Calculated properties

Q: What does r²SCAN give for Pd2ScF8 (C2/m)?
A: The shear modulus is 21.9 GPa, the Young's modulus is 57.1 GPa, the Poisson ratio is 0.31, the density is 4.61 g/cm³, the hydrostatic bulk modulus is 40.2 GPa and the universal anisotropy index is 4.2.

Task: estimate the r²SCAN result for La2Ni2Pt5In (P4/mbm).
Answer: reflectance (450 nm) 52 %, reflectance (550 nm) 57 %, reflectance (633 nm) 56 % and reflectance (650 nm) 56 %

Task: estimate the r²SCAN result for BaPt2In2 (I4/mmm).
Answer: elastic constant (C11) 106 GPa, elastic constant (C12) 62.7 GPa, elastic constant (C13) 74.5 GPa, elastic constant (C33) 124 GPa, elastic constant (C44) 27.8 GPa and elastic constant (C66) 11.4 GPa

Q: What does r2SCAN+rVV10 give for AgHI (C2/m)?
A: The field gradient Vzz (Ag) is -1.24 ×10²¹ V/m², the field gradient's asymmetry (Ag) is 0.09, the field gradient Vzz (H) is 3.24 ×10²¹ V/m², the field gradient's asymmetry (H) is 0.00, the quadrupole coupling size (H) is 0.224 MHz and the highest NQR line (H) is 0.168 MHz.

Q: What does r²SCAN give for VMoRu (P4/nmm)?
A: The absorption of a small sphere in water (400 to 700 nm) is 7.4 μm²/μm³ and the absorption of a small sphere in water (700 to 1350 nm) is 2.3 μm²/μm³.

Task: estimate the r²SCAN result for K6InF12 (R-3).
Answer: energy above hull 36 meV/atom, cohesive energy 3.46 eV/atom and density 2.65 g/cm³

Q: What does r²SCAN give for Ca2Rh3Ir3B4 (P2/m)?
A: The electrons per atom (filled shells, Rh 4d) is 8.3, the band centre from the Fermi level (filled shells, Rh 4d) is -3.27 eV, the electrons per atom (filled shells, Ir 5d) is 8.0, the band centre from the Fermi level (filled shells, Ir 5d) is -3.65 eV, the electrons per atom (filled shells, B 2p) is 2.5 and the band centre from the Fermi level (filled shells, B 2p) is -4.84 eV.

Task: estimate the r2SCAN+rVV10 result for RbCuZrTe2S (Cmcm).
Answer: colour CIELAB (L*) 68, colour CIELAB (a*) -3, colour CIELAB (b*) 9 and colour CIELAB (C*) 10

Q: What does r²SCAN give for CaMgIr (Pnma)?
A: The absorption of a small sphere in water (400 to 700 nm) is 18 μm²/μm³ and the absorption of a small sphere in water (700 to 1350 nm) is 6.0 μm²/μm³.

Task: estimate the r2SCAN+U result for BaLaCoO4 (Cm).
Answer: electrons per atom (filled shells, Co 3d) 7.0, band centre from the Fermi level (filled shells, Co 3d) -3.71 eV, electrons per atom (filled shells, O 2p) 5.0 and band centre from the Fermi level (filled shells, O 2p) -2.66 eV

Task: estimate the r²SCAN result for AgCrHfS4 (Imma).
Answer: elastic constant (C44) 32.9 GPa, elastic constant (C55) 36.5 GPa and elastic constant (C66) 18.9 GPa

Q: What does r²SCAN give for Mg3In4Sn (C2/m)?
A: The colour CIELAB (L*) is 92, the colour CIELAB (a*) is 1, the colour CIELAB (b*) is 3 and the colour CIELAB (C*) is 4.

Task: estimate the HSE06 result for FrMnAs (P4/nmm).
Answer: calculated least direct gap 1.23 eV and calculated band gap with spin-orbit coupling 1.19 eV

Q: What does r2SCAN+U+rVV10 give for ZnMnCl6 (P-31m)?
A: The field gradient Vzz (Zn) is -0.84 ×10²¹ V/m², the field gradient's asymmetry (Zn) is 0.00, the quadrupole coupling size (Zn) is 2.48 MHz, the highest NQR line (Zn) is 0.745 MHz, the field gradient Vzz (Mn) is 0.43 ×10²¹ V/m² and the field gradient's asymmetry (Mn) is 0.00.

Q: What does r²SCAN give for CrRh (Pmma)?
A: The mean spins with what they induce (Cr) is 2.59 μB.

Q: What does r²SCAN give for FePt6Au (P4/mmm)?
A: The plasma frequency is 5.77 eV, the rms Fermi velocity is 4.97 ×10⁵ m/s, the resistivity times mean free path is 8.45 ×10⁻¹⁶ Ω m², the lowest plasma frequency is 5.35 eV, the highest plasma frequency is 5.97 eV and the resistivity times mean free path along best axis is 7.95 ×10⁻¹⁶ Ω m².

Task: estimate the r²SCAN result for Y8Ge3Se4S (R-3m).
Answer: elastic constant (C11) 142 GPa, elastic constant (C12) 37.9 GPa, elastic constant (C13) 48.9 GPa, elastic constant (C33) 127 GPa, elastic constant (C44) 63.3 GPa and elastic constant (C14) -16.8 GPa

Task: estimate the r2SCAN+rVV10 result for PuBr5Cl (Cm).
Answer: net magnetic moment 0.00 μB per atom

Task: estimate the r²SCAN result for RbPa(BO3)2 (C2/c).
Answer: electrons per atom (filled shells, B 2p) 1.0, band centre from the valence band top (filled shells, B 2p) -3.89 eV, electrons per atom (filled shells, O 2p) 4.8 and band centre from the valence band top (filled shells, O 2p) -2.31 eV

Q: What does r²SCAN give for La3RuAu (Pnma)?
A: The formation energy is -0.56 eV per atom.

Task: estimate the r²SCAN result for Hf4C2S (R-3m).
Answer: nearest neighbours (Hf–C) 2.25 Å and nearest neighbours (Hf–S) 2.67 Å

Q: What does r²SCAN give for SrYMg2 (P4/mmm)?
A: The mean Bader basin volume (Sr) is 24.9 Å³, the mean Bader basin volume (Y) is 26.2 Å³ and the mean Bader basin volume (Mg) is 38.4 Å³.

Task: estimate the r²SCAN result for La3Rh2PtIn3 (P-62m).
Answer: states at the Fermi level per eV per atom of its element (La 5d) 0.63, states at the Fermi level per eV per atom of its element (La 4f) 0.080, states at the Fermi level per eV per atom of its element (Rh 4d) 0.33, states at the Fermi level per eV per atom of its element (Pt 5d) 0.19, states at the Fermi level per eV per atom of its element (In 5s) 0.032 and states at the Fermi level per eV per atom of its element (In 5p) 0.50

Task: estimate the HSE06 result for TlCu(SeO4)(OH) (P21/m).
Answer: calculated least direct gap 4.06 eV and calculated band gap with spin-orbit coupling 3.83 eV

Task: estimate the r2SCAN+rVV10 result for TiSiTe6 (C2/m).
Answer: mean Bader basin volume (Ti) 10.7 Å³, mean Bader basin volume (Si) 17.0 Å³ and mean Bader basin volume (Te) 34.5 Å³

Task: estimate the r²SCAN result for BaSrSnO4 (Cmcm).
Answer: field gradient Vzz (Ba) -7.44 ×10²¹ V/m², field gradient's asymmetry (Ba) 0.05, quadrupole coupling size (Ba) 42.4 MHz, highest NQR line (Ba) 21.2 MHz, field gradient Vzz (Sr) -4.45 ×10²¹ V/m² and field gradient's asymmetry (Sr) 0.03

Q: What does r²SCAN give for Na2AgP4O12 (C2/c)?
A: The net magnetic moment is 0.05 μB per atom.

Task: estimate the HSE06 result for Zn3PBr2Cl (Pm).
Answer: calculated band gap 2.83 eV

Task: estimate the r2SCAN+rVV10 result for Zn2Sn2As3P (C2).
Answer: band centre from the valence band top (filled shells, As 4s) -10.93 eV, electrons per atom (filled shells, As 4p) 4.0, band centre from the valence band top (filled shells, As 4p) -2.88 eV, electrons per atom (filled shells, P 3p) 4.1 and band centre from the valence band top (filled shells, P 3p) -3.19 eV

Task: estimate the r²SCAN result for LiBrF4 (I-4).
Answer: volume 15.1 Å³ per atom

Task: estimate the r²SCAN result for BaCuZn (P-6m2).
Answer: interband ε2 (3 eV) 5.0 and interband ε2 (5 eV) 2.3

Task: estimate the r2SCAN+rVV10 result for SrGa2Se2S2 (Cccm).
Answer: electron density of states mass 0.44 m_e, effective density of conduction states at 300 K 7.3e+18 per cm³, distance to the next conduction band 0.96 eV, hole mass 0.84 m_e, hole density of states mass 1.7 m_e and effective density of valence states at 300 K 5.8e+19 per cm³